DFT results

Calculations on monoclinic ordered In0.5Ga0.25Al0.25Sb0.25As0.5P0.25 in Cm, no. 8 with B3PW91 (remark: doubtful: it includes the strain energy of another functional's geometry) yield an enthalpy of mixing ΔH_mix from the Cm end members In2GaAlAs3P and In2GaAlSb3P of 20.75 meV atom⁻¹.
Calculations on RbAgZrF6 in P312 with GGA-PBEsol yield a formation enthalpy of -2.93 eV atom⁻¹.
Calculations on MoWSe2Te2 in P-6m2 with rVV10 yield a G_H of 30.15 GPa, a VRH-averaged elastic modulus E of 74.08 GPa, an elastic tensor component C11 of 142.8 GPa, an elastic tensor component C12 of 33.55 GPa and an elastic tensor component C13 of 14.05 GPa.
Calculations on Ti3ZnAl3Si2 in P-62m (on the lattice of Sc3ZnAl3Si2) with PBEsol+SOC yield a calculated electronic band gap of 0.00 eV.
With GGA-PBEsol, we obtain for rhombohedral CaBi2SnO6 in R3, no. 146 (uniaxially strained by +1% along [11-20]) an E(ε) − E(0) of 0.364 meV atom⁻¹ and a tension-positive uniaxial stress of 0.812 GPa.
Calculations on monoclinic CuAlTe2 in Pm, no. 6 with rVV10 yield an average volume per atom of 27.0 Å^3/atom.
With r2SCAN meta-GGA, we obtain for orthorhombic ordered Ta0.25Nb0.75Pt in Fmm2, no. 42 a density of electronic states g(E) within roughly 0.4 eV on either side of the Fermi level of 0.773 states/eV per atom, a maximum phonon frequency at Γ (simulation cell) of 230.4 cm-1 and an enthalpy of mixing ΔH_mix from the Pmma end members NbPt and TaPt of -2.350 meV atom⁻¹.
With r2SCAN meta-GGA, we obtain for monoclinic Na2In2OSe3 in C2, no. 5 (remark: without LO-TO splitting) an ω_max(Γ) of 529 cm-1.